DFT (PBEsol) run on Ge(100)-(2×1) surface made up of H–Ge–Ge–OH dimers with all OH groups on one side of the row, band of the Ge-H stretch of GeH bonded to three Ge (one mode per cell) at the reacting site before the step O-H* + MoO2Cl2 → O-MoO2Cl* + HCl, 1.3 nm² cell finished: mean bond distance of the stretching bonds = 1.547 Å
rev-vdW-DF2 run on surface-hydroxylated α-Al2O3(0001) with bridge-bonded OH at an areal density of 15.3 nm⁻², band of the O-H stretch of weakly hydrogen-bonded OH bonded to two Al (the lower in wavenumber of 2 such; one mode per cell) at the reacting site after the step O-H* + MoOCl4 → O-MoOCl3* + HCl, 1.4 nm² cell (remark: the product may have lower forms) finished: mean bond distance of the stretching bonds = 0.984 Å
rev-vdW-DF2 run on amorphous SiO2 with a surface OH density of 4.1 nm⁻², band of the O-H stretch of OH bonded to Si (2 modes per cell) at the reacting site before the step O-H* + SiMe2(NMe2)2 → O-SiMe(NMe2)2* + CH4, 1.5 nm² cell (remark: one small patch, and a learned potential made the glass) finished: mean bond distance of the stretching bonds = 0.970 Å
r2SCAN+rVV10 run on hydroxylated monoclinic HfO2(001), with 7.6 bridging OH per nm², band of the antisymmetric Hf-O stretch of O bonded to three Hf (mixed with the bend of OH bonded to three Hf; skeletal bend at Hf bonded to three Cl and three O; the 2nd highest in wavenumber of 3 such; one mode per cell) at the reacting site after the step O-H* + HfCl4 → O-HfCl3* + HCl, 1.1 nm² cell (remark: the product may have lower forms) finished: mean bond distance of the stretching bonds = 2.043 Å, longitudinal Cartesian force constant between the bonded atoms = 9.8 eV/Å²
r2SCAN+rVV10 run on clean Si(001)-(2×1) surface, band of the Si-H stretch of SiH bonded to three Si (one mode per cell) at the reacting site after the step Ge2H6(g) → Ge2H5* + H* (at neighbouring atoms of two dimers in one row (bare Si and bare Si)), 2.4 nm² cell (remark: the product may have lower forms) finished: mean bond distance of the stretching bonds = 1.495 Å, longitudinal Cartesian force constant between the bonded atoms = 15.8 eV/Å²
rev-vdW-DF2 run on (NH2 + H)/AlN(10-10) at full coverage (one NH2 atop each surface Al, one H atop each surface N), band of the N-H stretch of weakly hydrogen-bonded NH bonded to three Al (2 modes per cell) at the reacting site before the step N-H* + SiMe3(NMe2) → N-SiMe3* + HNMe2, 0.9 nm² cell finished: mean bond distance of the stretching bonds = 1.040 Å
DFT (PBEsol) run on (0001) surface of β-Si3N4 bearing 6.0 NH2 and 6.0 NH per square nanometer, band of the antisymmetric Si-N stretch of NH bonded to two Si (one mode per cell) at the reacting site before the step N-H* + MoCl5 → N-MoCl4* + HCl, 1.5 nm² cell finished: mean bond distance of the stretching bonds = 1.718 Å
DFT (PBEsol) run on clean Ru(0001), band of the antisymmetric C-H stretch of CH3 bonded to C (2 modes per cell) at the reacting site before the step Et* + H* → C2H6 (earlier: C2H6 dissociates at a bond to H), 1.0 nm² cell finished: mean bond distance of the stretching bonds = 1.102 Å